{"compound": "Si0.5Ge0.5(100)-(2×1), with one H on each dimer atom, then modified (added HF: 2.4 per nm²)", "system": "recoil ejection of F from the surface, kick along the outward normal to the F atom, which has 1 F-Si bond to the surface and is outermost, 1.22 nm² cell at 0 K, one trajectory after a recoil of 5.374 eV, the departing fragment being the kicked atoms with any ligands that hung on them, less any that have broken away", "method": "r2SCAN molecular dynamics", "remark": "may be off, as the trajectory didn't conserve energy well", "Δz(t = 7.6 fs) of the outgoing fragment [Å]": 0.53, "Δz(t = 16.44 fs) of the outgoing fragment [Å]": 1.02, "Δz(t = 32.94 fs) of the outgoing fragment [Å]": 1.50, "Δz(t = 112.44 fs) of the outgoing fragment [Å]": 2.02}
{"compound": "α-Al2O3(0001) (initially bare) modified by replacing O with 2 F, 5.1 nm⁻²", "system": "recoil ejection of AlF from the surface, kick along the outward normal to the group AlF as a whole, which has 2 Al-O and 2 Al-F bonds to the surface and whose Al lies 1.15 Å below the highest atom, 1.37 nm² cell at 0 K, one trajectory after a recoil of 7.644 eV, the departing fragment being the kicked atoms with any ligands that hung on them, less any that have broken away", "method": "r2SCAN molecular dynamics", "remark": "may be off, as the trajectory didn't conserve energy well", "Δz(t = 231.74 fs) of the outgoing fragment [Å]": 3.51}